DFT results

Within r²SCAN, CeTiGe (I4/mmm) is found to have a volume per atom of 22.9 A^3/atom.